Calculated properties

crystal & symmetry & system & method & remark & result \\
\hline
Ag$_{2}$K & P6$_{3}$/mmc, #194 & potassium-site hafnium (Hf$_\text{K}$), sublattice concentration 1/12 & r²SCAN & doubtful & energy of substitution 2.03 eV \\
Cu$_{2}$TiZrSi$_{4}$ & P4mm, #99 & neutral copper-on-zirconium antisite (Cu$_\text{Zr}$), simulation box of 32 atoms & MS0 & - & density of electronic states g(E) within roughly 0.4 eV on either side of the Fermi level 0.339 states/eV per atom \\
(110) Ti$_{3}$HfC$_{2}$N$_{2}$ surface & P4mm, #99 & slab thickness = 8.7 Å & vdW-DF-C09 & - & density of electronic states g(E) within roughly 0.2 eV on either side of the Fermi level 0.224 states/eV per atom \\
ordered Sb$_{2}$Se$_{1.5}$Te$_{1.5}$ & Cm, #8 & - & LDA & - & calculated smallest direct gap 0.196 eV \\
(010) Ga$_{3}$InN$_{2}$As$_{2}$ surface & Cm, #8 & slab thickness = 9.0 Å & r²SCAN & - & average distance from each atom to its closest neighbor 2.095 angstrom; film thickness measured between the outermost atomic centers 8.643 angstrom; closest atom–atom distance 1.876 angstrom \\
BeSr$_{3}$N$_{2}$O & P4/mmm, #123 & beryllium-site magnesium (Mg$_\text{Be}$), sublattice concentration 1/4 & HSE06 & doubtful: it includes the strain energy of another functional's geometry & energy of substitution 2.41 eV \\
(11$\bar{2}$0) Ru$_{2}$Mo$_{4}$NbTi surface & R$\bar{3}$m, #166 & slab thickness = 4.4 Å & HISS & - & work function φ 4.42 eV \\
Sn$_{2}$Si$_{2}$CGe$_{3}$ & Cmm2, #35 & neutral silicon monovacancy (V$_\text{Si}$) (next to 1 C), simulation box of 32 atoms & r²SCAN & doubtful: the result may have an error that comes from the set-up or the analysis & average displacement of first-nearest-neighbor atoms away from the defect site 0.474 angstrom \\
LaCa$_{4}$ & R$\bar{3}$m, #166 & neutral calcium monovacancy (V$_\text{Ca}$) (next to 12 Ca), supercell of 35 atoms, under calcium-rich conditions & PET-OMat-S (machine-learned potential) & - & defect formation energy 0.92 eV \\
MnYGe & Pnma, #62 & manganese-site iron (Fe$_\text{Mn}$), sublattice concentration 1/8 & PBEsol & - & length of lattice vector a 6.939 angstrom; lattice parameter b 4.073 angstrom; unit cell dimension c 7.783 angstrom; average bond length at the dopant site (4 nearest neighbors) 2.540 angstrom; ΔV$_{atom}$/V$_{atom}$ -0.709 % \\
Mo$_{2}$Ta$_{3}$ & R$\bar{3}$m, #166 & tantalum-site zirconium (Zr$_\text{Ta}$) (next to 7 Mo and 7 Ta), sublattice concentration 1/21 & r²SCAN & - & density of electronic states g(E) within roughly 0.4 eV on either side of the Fermi level 0.759 states/eV per atom \\
Sn$_{2}$CoY$_{6}$ & P31m, #157 & neutral tin monovacancy (V$_\text{Sn}$), 27-atom supercell, elemental reference states & r²SCAN & - & defect formation energy 3.19 eV \\
Gd$_{2}$O$_{3}$ & - & slab cut parallel to the (11$\bar{2}$0) plane, film thickness ~7 Å & PBEsol & - & highest spin magnetic moment among all atomic sites 6.826 μ_B \\
Mg2La3In & P4/mmm & (110) surface, 8.3 Å film & r²SCAN & - & average distance from each atom to its closest neighbor 3.351 angstrom; film thickness measured between the outermost atomic centers 5.588 angstrom; closest atom–atom distance 3.295 angstrom \\
Y2CuAl3 & P63/mmc & (10-10) surface, 9.5 Å film & HSE06 & - & work function φ 3.15 eV \\
Mo$_{2}$C & P$\bar{3}$1m, #162 & - & vdW-DF3-opt2 & - & density of electronic states g(E) within roughly 0.4 eV on either side of the Fermi level 0.655 states/eV per atom \\
(110) TaLaN$_{2}$O surface & Pmc2$_{1}$, #26 & slab thickness = 9.9 Å & r²SCAN & - & surface energy per unit area 1.81 J/m2 \\
ZrSiO$_{4}$ & I4$_{1}$/amd, #141 & silicon-site rhodium (Rh$_\text{Si}$), sublattice concentration 1/6 & r²SCAN & - & length of lattice vector a 6.646 angstrom; unit cell dimension c 6.109 angstrom; average bond length at the dopant site (4 nearest neighbors) 1.843 angstrom; ΔV$_{atom}$/V$_{atom}$ 2.691 % \\
HfPdSi & P-62m & (10-10) surface, 13.2 Å film & HISS & - & calculated bandgap 0.00 eV \\
ZrCl$_{2}$I$_{2}$ & P2/c, #13 & neutral chlorine monovacancy (V$_\text{Cl}$), 30-atom supercell, elemental reference states & N12 & doubtful: it includes the strain energy of another functional's geometry & defect formation energy 3.48 eV \\
Mg$_{2}$C$_{3}$ & C2/m, #12 & carbon-site boron (B$_\text{C}$) (5-fold site), sublattice concentration 1/36 & r2SCAN+rVV10 & - & calculated largest spacing between adjacent energy levels near the Fermi level 1.420 eV; calculated E$_{LUMO}$ − E$_{HOMO}$ 0.000 eV \\
PtRhRu$_{2}$ & P4mm, #99 & - & r²SCAN & - & V/N 14.0 Å3/atom \\
(001) Ni$_{4}$NbP$_{2}$ surface & P4$_{2}$/mnm, #136 & slab thickness = 3.5 Å & PBEsol & - & density of electronic states g(E) within roughly 0.2 eV on either side of the Fermi level 0.859 states/eV per atom \\
SnNiPdZr & F$\bar{4}$3m, #216 & neutral tin monovacancy (V$_\text{Sn}$), 32-atom supercell, elemental reference states & SevenNet-0 (machine-learned potential) & - & defect formation energy 1.27 eV \\
Co$_{2}$Fe$_{6}$N & - & slab cut parallel to the (101) plane, film thickness ~8 Å, plane indexed on the ordered lattice, Cu replacing the outermost Co atoms & PBEsol & - & work function φ 4.77 eV \\
ordered Ge$_{0.75}$Si$_{0.25}$ & C2, #5 & neutral silicon-on-germanium antisite (Si$_\text{Ge}$) (site 5 of 5), simulation box of 24 atoms & PBEsol & - & calculated largest spacing between adjacent energy levels near the Fermi level 0.628 eV; calculated E$_{LUMO}$ − E$_{HOMO}$ 0.628 eV \\
HgP$_{2}$ & P$\bar{3}$m1, #164 & phosphorus-site tellurium (Te$_\text{P}$), sublattice concentration 1/18 & HSE06+D3(BJ) & - & calculated E$_{LUMO}$ − E$_{HOMO}$ 0.000 eV \\
(010) CoSc$_{2}$Si$_{2}$ surface & C2/m, #12 & slab thickness = 5.9 Å & r²SCAN & - & average distance from each atom to its closest neighbor 2.432 angstrom; film thickness measured between the outermost atomic centers 4.124 angstrom; closest atom–atom distance 2.139 angstrom \\
HfSnO4 & P2/c & - & HISS & - & calculated smallest direct gap 6.369 eV \\
Zn$_{8}$Pd & I4/mmm, #139 & - & r²SCAN & - & length of lattice vector a 8.160 angstrom; unit cell dimension c 3.755 angstrom \\
Ni$_{4}$RhTa & F$\bar{4}$3m, #216 & neutral rhodium-on-nickel antisite (Rh$_\text{Ni}$), 24-atom supercell, elemental reference states & revTPSS & doubtful: it includes the strain energy of another functional's geometry & defect formation energy 0.47 eV \\
CuSr$_{2}$PAs & Cmc2$_{1}$, #36 & - & HSE06 & - & calculated bandgap 0.00 eV \\